Simulation summary

At the RPA@r2SCAN level, H8N2IBr in P4mm shows a ΔE_f of -0.49 eV/atom.
At the HSE06 level, Cs3RbPt2Bi4 in Amm2 shows a ΔE_f of -0.48 eV/atom.
At the rev-vdW-DF2 level, ZrTiTa2Sn2Te12 in P1 (remark: doubtful: it includes the strain energy of another functional's geometry) shows a ΔE_f of -0.40 eV/atom.
At the r2SCAN level, Ca4Ga2Al in R-3m shows a ΔE_f of -0.32 eV/atom.
According to MS0, Cd3Mg3Se5Te in Cm (remark: doubtful: it includes the strain energy of another functional's geometry) has a ΔE_f of -0.94 eV/atom.
At the SevenNet-l3i5 (machine-learned potential) level, Na3Sn2F6Cl in R-3c shows a ΔE_f of -2.42 eV/atom.
At the r2SCAN+rVV10 level, an ultrathin sheet of HfNb2Te6 in C2/m (1 layer) shows a ΔE_f of -0.55 eV/atom.
At the SevenNet-l3i5+D3(BJ) (machine-learned potential) level, RbLiSnBr6 in P312 shows a ΔE_f of -1.33 eV/atom.
At the HSE06 level, Bi2SbTe in R-3m (remark: doubtful: it includes the strain energy of another functional's geometry) shows a ΔE_f of -0.01 eV/atom.
At the MACE-MPA-0+D3(BJ) (machine-learned potential) level, Cu2TlAlS4 in I-4 shows a ΔE_f of -0.57 eV/atom.
According to SevenNet-0 (machine-learned potential), a sheet of ZrTi3Te8 in R-3m (1 layer) (remark: doubtful: it includes the strain energy of another functional's geometry) has a ΔE_f of -0.78 eV/atom.
At the PBEsol level, CsLiCd3O4 in Cm shows a ΔE_f of -1.23 eV/atom.
At the r2SCAN level, CdInSbSe in R3m shows a ΔE_f of -0.47 eV/atom.
At the vdW-DF-cx level, SnGe2S3 in P2_1/m (remark: doubtful: it includes the strain energy of another functional's geometry) shows a ΔE_f of -0.47 eV/atom.
At the PET-OMat-S (machine-learned potential) level, MgPb2SSe2 in P3m1 shows a ΔE_f of -0.76 eV/atom.
At the r2SCAN level, Cd3Hg4STe6 in Cm shows a ΔE_f of -0.36 eV/atom.